Calculated properties

TaMoN<sub>2</sub> (space group P-6m2, hexagonal)
functional: PBEsol
lowest optical phonon at the zone centre (negative if imaginary): 156.1 cm⁻¹

Ge3C (space group P-6m2)
functional: PBEsol
lowest optical phonon at the zone centre (negative if imaginary): 48.25 cm⁻¹

ilmenite-type LiNbO<sub>3</sub> (space group R-3, rhombohedral)
functional: WC
lowest optical phonon at the zone centre (negative if imaginary): 172.0 cm⁻¹

Mo<sub>6</sub>SbSe<sub>8</sub> (space group R-3, rhombohedral)
functional: GFN1-xTB (tight binding)
lowest optical phonon at the zone centre (negative if imaginary): 66.24 cm⁻¹

2H-Ag, +2.4% biaxial strain parallel to (10-10)
functional: PET-OMat-S (machine-learned potential)
lowest optical phonon at the zone centre (negative if imaginary): 48.80 cm⁻¹

TaNbMo<sub>2</sub> (space group P2/m, monoclinic)
functional: PET-MAD-S 1.6 (machine-learned potential)
lowest optical phonon at the zone centre (negative if imaginary): 123.1 cm⁻¹

MoSSe, 2D sheet, ε<sub>biax</sub> = +2% in plane
functional: GFN1-xTB (tight binding)
lowest optical phonon at the zone centre (negative if imaginary): 169.2 cm⁻¹

Sn<sub>4</sub>C<sub>3</sub>Ge (space group Amm2, orthorhombic)
functional: rev-vdW-DF2
lowest optical phonon at the zone centre (negative if imaginary): 49.39 cm⁻¹

NbSnO<sub>4</sub> (space group Cmmm, orthorhombic)
functional: SevenNet-0 (machine-learned potential)
lowest optical phonon at the zone centre (negative if imaginary): 107.5 cm⁻¹

B<sub>2</sub>AsSb (space group P-4m2, tetragonal), +2% biaxial strain parallel to (001)
functional: r2SCAN
lowest optical phonon at the zone centre (negative if imaginary): 161.3 cm⁻¹

Sn2GeSi (space group P3m1), +0.75% biaxial strain in the (0001) plane
functional: LDA
lowest optical phonon at the zone centre (negative if imaginary): 45.53 cm⁻¹

Ge<sub>4</sub>S<sub>4</sub>SeTe<sub>3</sub> (space group R3m, rhombohedral)
functional: PET-MAD-S 1.6 (machine-learned potential)
lowest optical phonon at the zone centre (negative if imaginary): 49.16 cm⁻¹

YSc<sub>2</sub>InN<sub>4</sub> (space group I4/mmm, tetragonal), +6.75% shear deformation between [110] and [001]
functional: PBEsol
remark: doubtful: two programs disagree under PBEsol
lowest optical phonon at the zone centre (negative if imaginary): 97.08 cm⁻¹

SrCd<sub>2</sub>S<sub>3</sub> (space group Cmmm, orthorhombic)
functional: PET-OMat-S (machine-learned potential)
lowest optical phonon at the zone centre (negative if imaginary): -79.86 cm⁻¹

NiRu (space group P4/mmm, tetragonal)
functional: PET-OMat-S (machine-learned potential)
lowest optical phonon at the zone centre (negative if imaginary): 180.5 cm⁻¹

β-Mg<sub>3</sub>As<sub>2</sub> (space group P-3m1, trigonal)
functional: PBEsol
lowest optical phonon at the zone centre (negative if imaginary): 108.4 cm⁻¹